Computed values

1. Y adatom on bare AlN(101̄0): transition-state theory on r2SCAN+rVV10 (remark: this method missed its lab check on barriers) rate constant k_hop(25 °C) per path, easiest direction 0.084 s⁻¹, rate constant k_hop(100 °C) per path, easiest direction 51 s⁻¹, rate constant k_hop(250 °C) per path, easiest direction 75000 s⁻¹, rate constant k_hop(400 °C) per path, easiest direction 4.3e+06 s⁻¹
2. Pb monomer on monolayer WSe₂: transition-state theory on rev-vdW-DF2 with r2SCAN+rVV10's prefactor (remark: the same calculation in r2SCAN+rVV10 missed its lab check on barriers) rate constant k_hop(25 °C) per path, easiest direction 1.3e+08 s⁻¹, rate constant k_hop(100 °C) per path, easiest direction 6.4e+08 s⁻¹, rate constant k_hop(250 °C) per path, easiest direction 3.9e+09 s⁻¹, rate constant k_hop(400 °C) per path, easiest direction 1.1e+10 s⁻¹
3. a single Bi adatom on bare CoSi2(111), ending in a Si-Co-Si trilayer: transition-state theory on r2SCAN+rVV10 (remark: this method missed its lab check on barriers) rate constant k_hop(25 °C) per path, easiest direction 43 s⁻¹, rate constant k_hop(100 °C) per path, easiest direction 5700 s⁻¹, rate constant k_hop(250 °C) per path, easiest direction 1.5e+06 s⁻¹, rate constant k_hop(400 °C) per path, easiest direction 3.3e+07 s⁻¹
4. individual gallium adatom on the surface of monolayer 1T-HfS₂: transition-state theory on HSE06//r2SCAN+rVV10 with r2SCAN+rVV10's prefactor (remark: the same calculation in r2SCAN+rVV10 missed its lab check on barriers; the program warned about an electronic state; may depend on the cell and k-mesh) rate constant k_hop(25 °C) per path, easiest direction 1.9e+10 s⁻¹, rate constant k_hop(100 °C) per path, easiest direction 4.7e+10 s⁻¹
5. Al adatom on bare ZrN(100): transition-state theory on r2SCAN+rVV10 (remark: this method missed its lab check on barriers; the program warned about an electronic state) rate constant k_hop(25 °C) per path, easiest direction 1e-09 s⁻¹, rate constant k_hop(100 °C) per path, easiest direction 2.4e-05 s⁻¹, rate constant k_hop(250 °C) per path, easiest direction 2.5 s⁻¹, rate constant k_hop(400 °C) per path, easiest direction 1500 s⁻¹
6. one Ni atom adsorbed on the W(110) slab with an applied equibiaxial tensile strain of 3%: transition-state theory on PBEsol with r2SCAN+rVV10's prefactor (remark: not checked against measurements) rate constant k_hop(25 °C) per path, easiest direction 2900 s⁻¹, rate constant k_hop(100 °C) per path, easiest direction 150000 s⁻¹, rate constant k_hop(250 °C) per path, easiest direction 1.3e+07 s⁻¹, rate constant k_hop(400 °C) per path, easiest direction 1.5e+08 s⁻¹
7. lone Pd ad-atom on Pt(100): transition-state theory on PBEsol with r2SCAN+rVV10's prefactor (remark: the same calculation in r2SCAN+rVV10 missed its lab check on barriers) rate constant k_hop(25 °C) per path, easiest direction 0.00068 s⁻¹, rate constant k_hop(100 °C) per path, easiest direction 0.93 s⁻¹, rate constant k_hop(250 °C) per path, easiest direction 3400 s⁻¹, rate constant k_hop(400 °C) per path, easiest direction 330000 s⁻¹
8. one Ni atom adsorbed on the Cu(110) slab with an applied equibiaxial tensile strain of 1.5%: transition-state theory on r2SCAN+rVV10 (remark: not checked against measurements; the adatom is metastable, as it's lower once it enters or rearranges the surface) rate constant k_hop(25 °C) per path, easiest direction 1.7e+07 s⁻¹, rate constant k_hop(100 °C) per path, easiest direction 1.9e+08 s⁻¹, rate constant k_hop(250 °C) per path, easiest direction 2.9e+09 s⁻¹, rate constant k_hop(400 °C) per path, easiest direction 1.3e+10 s⁻¹
9. lone Hf ad-atom on Pd(111): transition-state theory on RPBE with PBEsol's prefactor (remark: the same calculation in r2SCAN+rVV10 missed its lab check on barriers; the slab's magnetism may be an artefact; only a scale, as the barrier is under 3 kT) rate constant k_hop(100 °C) per path, easiest direction 1.6e+11 s⁻¹, rate constant k_hop(250 °C) per path, easiest direction 3.3e+11 s⁻¹, rate constant k_hop(400 °C) per path, easiest direction 5e+11 s⁻¹
10. a single Ti adatom on Ag(111) under 1.5% of biaxial compression: transition-state theory on r2SCAN+rVV10 (remark: not checked against measurements; only a scale, as the barrier is under 3 kT) rate constant k_hop(25 °C) per path, easiest direction 7.3e+11 s⁻¹, rate constant k_hop(100 °C) per path, easiest direction 8.6e+11 s⁻¹, rate constant k_hop(250 °C) per path, easiest direction 1e+12 s⁻¹, rate constant k_hop(400 °C) per path, easiest direction 1.2e+12 s⁻¹
11. lone Zr ad-atom on Mo(211): transition-state theory on PBEsol with r2SCAN+rVV10's prefactor (remark: the same calculation in r2SCAN+rVV10 missed its lab check on barriers) rate constant k_hop(25 °C) per path, easiest direction 260000 s⁻¹, rate constant k_hop(100 °C) per path, easiest direction 6.5e+06 s⁻¹, rate constant k_hop(250 °C) per path, easiest direction 2.6e+08 s⁻¹, rate constant k_hop(400 °C) per path, easiest direction 2e+09 s⁻¹
12. lone B ad-atom on Rh(100): transition-state theory on r2SCAN+rVV10 (remark: this method missed its lab check on barriers; the saddle lies beneath the surface; the program warned about an electronic state) rate constant k_hop(25 °C) per path, easiest direction 4.4e-10 s⁻¹, rate constant k_hop(100 °C) per path, easiest direction 1.5e-05 s⁻¹, rate constant k_hop(250 °C) per path, easiest direction 2.4 s⁻¹, rate constant k_hop(400 °C) per path, easiest direction 1800 s⁻¹
13. single B adatom on clean NiSi(010) (Pnma setting with b as the shortest axis): transition-state theory on r2SCAN+rVV10 (remark: this method missed its lab check on barriers; a lower route may have been missed; it lies within the top layers, so is no ordinary adatom; probably depends on the cell's size; the thin slab distorts; the surface is metastable, as it has a lower form) rate constant k_hop(25 °C) per path, easiest direction 0.0039 s⁻¹, rate constant k_hop(100 °C) per path, easiest direction 5.0 s⁻¹, rate constant k_hop(250 °C) per path, easiest direction 17000 s⁻¹, rate constant k_hop(400 °C) per path, easiest direction 1.6e+06 s⁻¹
14. lone Sb ad-atom on Ta(110): transition-state theory on r2SCAN+rVV10 (remark: this method missed its lab check on barriers) rate constant k_hop(25 °C) per path, easiest direction 25000 s⁻¹, rate constant k_hop(100 °C) per path, easiest direction 960000 s⁻¹, rate constant k_hop(250 °C) per path, easiest direction 6.1e+07 s⁻¹, rate constant k_hop(400 °C) per path, easiest direction 6.1e+08 s⁻¹
15. Ti adatom on graphene, biaxial tensile strain ε = 1.5%, single-adatom limit: transition-state theory on r2SCAN+rVV10 (remark: this method missed its lab check on barriers; the prefactor is assumed, and may be tenfold off) rate constant k_hop(25 °C) per path, easiest direction 2.3e+06 s⁻¹, rate constant k_hop(100 °C) per path, easiest direction 5.6e+07 s⁻¹, rate constant k_hop(250 °C) per path, easiest direction 2.3e+09 s⁻¹, rate constant k_hop(400 °C) per path, easiest direction 2e+10 s⁻¹
16. Hf adatom on bare MgO(100): transition-state theory on r2SCAN+rVV10 (remark: this method missed its lab check on barriers; assumes that the spin changes freely along the path) rate constant k_hop(25 °C) per path, easiest direction 0.0084 s⁻¹, rate constant k_hop(100 °C) per path, easiest direction 6.2 s⁻¹, rate constant k_hop(250 °C) per path, easiest direction 12000 s⁻¹, rate constant k_hop(400 °C) per path, easiest direction 750000 s⁻¹
17. single Ti adatom on bare TiN(111), ending in Ti: transition-state theory on rev-vdW-DF2 (remark: the same calculation in r2SCAN+rVV10 missed its lab check on barriers; the search for paths was incomplete; only a scale, as the barrier is under 3 kT) rate constant k_hop(250 °C) per path, easiest direction 2.8e+11 s⁻¹, rate constant k_hop(400 °C) per path, easiest direction 4.5e+11 s⁻¹
18. a single Na adatom on Au(111): transition-state theory on PBEsol with r2SCAN+rVV10's prefactor (remark: the same calculation in r2SCAN+rVV10 missed its lab check on barriers; only a scale, as the barrier is under 3 kT) rate constant k_hop(25 °C) per path, easiest direction 6.1e+11 s⁻¹, rate constant k_hop(100 °C) per path, easiest direction 7.3e+11 s⁻¹, rate constant k_hop(250 °C) per path, easiest direction 8.9e+11 s⁻¹, rate constant k_hop(400 °C) per path, easiest direction 9.9e+11 s⁻¹
19. Ga monomer on monolayer MoSe₂: transition-state theory on PBEsol with r2SCAN+rVV10's prefactor (remark: the same calculation in r2SCAN+rVV10 missed its lab check on barriers) rate constant k_hop(25 °C) per path, easiest direction 2.2e+09 s⁻¹, rate constant k_hop(100 °C) per path, easiest direction 1e+10 s⁻¹, rate constant k_hop(250 °C) per path, easiest direction 5.6e+10 s⁻¹, rate constant k_hop(400 °C) per path, easiest direction 1.4e+11 s⁻¹
20. Co/Cu(2 ML)/Ir(111) (single adatom, pseudomorphic film): transition-state theory on PBEsol with r2SCAN+rVV10's prefactor (remark: not checked against measurements; the added element's arrangement is assumed; only a scale, as the barrier is under 3 kT) rate constant k_hop(400 °C) per path, easiest direction 3.5e+11 s⁻¹
21. single Nb_ad on bare, dimerized Si(100) (buckled, p(2×2)): transition-state theory on rev-vdW-DF2 with r2SCAN+rVV10's prefactor (remark: the same calculation in r2SCAN+rVV10 missed its lab check on barriers; assumes that the spin changes freely along the path) rate constant k_hop(25 °C) per path, easiest direction 5e-20 s⁻¹, rate constant k_hop(100 °C) per path, easiest direction 1.5e-13 s⁻¹, rate constant k_hop(250 °C) per path, easiest direction 3.6e-06 s⁻¹, rate constant k_hop(400 °C) per path, easiest direction 0.044 s⁻¹
22. lone Zn ad-atom on Re(0001): transition-state theory on RPBE with r2SCAN+rVV10's prefactor (remark: the same calculation in r2SCAN+rVV10 missed its lab check on barriers) rate constant k_hop(25 °C) per path, easiest direction 3.1e+10 s⁻¹, rate constant k_hop(100 °C) per path, easiest direction 7.2e+10 s⁻¹
23. lone Fe ad-atom on Ru(101̄0): transition-state theory on PBEsol (remark: the same calculation in r2SCAN+rVV10 missed its lab check on barriers; the saddle is unconfirmed) rate constant k_hop(25 °C) per path, easiest direction 1.3e+08 s⁻¹, rate constant k_hop(100 °C) per path, easiest direction 1.2e+09 s⁻¹, rate constant k_hop(250 °C) per path, easiest direction 1.5e+10 s⁻¹, rate constant k_hop(400 °C) per path, easiest direction 6.4e+10 s⁻¹
24. a single Al adatom on Ti(0001) under 3% of biaxial tension: transition-state theory on RPBE with PBEsol's prefactor (remark: not checked against measurements) rate constant k_hop(25 °C) per path, easiest direction 5.9e+10 s⁻¹, rate constant k_hop(100 °C) per path, easiest direction 1.4e+11 s⁻¹